Simulation summary

## barium zincate (space group P3₁21, No. 152)
r2SCAN results
in-plane electron effective mass m*_ab: 0.42 mₑ
electron effective mass m_e* along the c direction: 0.38 mₑ

## Sc₈In intermetallic (space group I4/mmm, No. 139)
r2SCAN results
Fermi-level DOS projected onto Sc 3d orbitals (per eV per Sc atom): 1.03
Fermi-level DOS projected onto In 5s orbitals (per eV per In atom): 0.007
Fermi-level DOS projected onto In 5p orbitals (per eV per In atom): 0.20